DFT results

PdCrTiO₆ (space group P4₂nm)
functional: r2SCAN meta-GGA
total magnetic moment per atom: 0.00 μB per atom

FeNi₂Au (space group Pmmm)
functional: r2SCAN meta-GGA
total magnetic moment per atom: 1.13 μB per atom